r²SCAN + T-matrix and Boltzmann transport predicts that Ti_Al in AlSb (charge state -1, 2 unpaired electrons, free-carrier scattering neglected, defect concentration 1 × 10²⁰ cm⁻³) (remark: this method missed its lab check on dopants that give free carriers; the defect's scattering is probably a little low; leaves out scattering by the defect's spin or reorientation) has a reduction of the lattice thermal conductivity at 300 K of 51 % and an added thermal resistivity at 300 K of 16 m K/kW.
r²SCAN + T-matrix and Boltzmann transport predicts that Ru_In in bixbyite In2O3 (space group Ia-3) (indium site with S6 site symmetry, charge +2, 3 unpaired electrons, no scattering by free carriers, 1e20 defects per cm³) (remark: this method missed its lab check on dopants that give free carriers; the defect's scattering is probably a little low; leaves out scattering by the defect's spin or reorientation; the change in the bonds probably reaches beyond the atoms calculated) has a reduction of the lattice thermal conductivity at 300 K of 7.7 % and an added thermal resistivity at 300 K of 6.3 m K/kW.
PBEsol (partly with r²SCAN force constants) + T-matrix and Boltzmann transport predicts that H_C in 4H-SiC (space group P63mc) (4H polytype, H displaced from the quasi-cubic C site, q = -1, defect density 1e20 cm^-3, without phonon-carrier scattering, orientation-averaged) (remark: the same calculation in r2SCAN missed its lab check on dopants that give free carriers; the defect's scattering is probably a little low; from a small supercell, whose images affect the defect strongly; rough, as a distortion around the defect is nearly unstable) has a reduction of the lattice thermal conductivity at 300 K of 76 % and an added thermal resistivity at 300 K of 7.6 m K/kW.
PBEsol (partly with r²SCAN force constants) + T-matrix and Boltzmann transport gives Na on Ge's site in diamond-cubic Ge (space group Fd-3m) (charge -3, Na relaxed off the site, like an interstitial beside a vacancy, no free-carrier scattering, 1e20 defects/cm³) (remark: the same calculation in r2SCAN missed its lab check on dopants that give free carriers; from a small supercell, whose images affect the defect strongly; the host's gap nearly or wholly closes in this functional; rough, as an atom is too loosely held to be harmonic; sensitive to a small gap between the defect's levels) a reduction of the lattice thermal conductivity at 300 K of 61 % and an added thermal resistivity at 300 K of 31 m K/kW.